formula & space group & theory & result \\
\hline
TiW & P21/m & r²SCAN & Ti-projected mean phonon frequency 211 cm-1; W-projected mean phonon frequency 133 cm-1 \\
RbScO2 & P63/mmc & r²SCAN & Rb-projected mean phonon frequency 119 cm-1; Sc-projected mean phonon frequency 267 cm-1; O-projected mean phonon frequency 377 cm-1 \\